Formula  Symmetry  Case  Theory  Distance from Sc to O (the 2 nearest O) [Å]  Stretching force constant between Sc and O (the 2 nearest O) [eV/Å²]  Distance from Sc to O (the 3rd to 4th nearest O) [Å]  Stretching force constant between Sc and O (the 3rd to 4th nearest O) [eV/Å²]  Distance from Sc to O (the 5th to 6th nearest O) [Å]  Stretching force constant between Sc and O (the 5th to 6th nearest O) [eV/Å²]
bixbyite In₂O₃  Ia3̄, No. 206  substitutional Sc impurity at the In site (ScIn), C2-symmetric In site, charge +2  DFT-PBEsol  2.08  5.7  2.09  6.2  2.10  3.9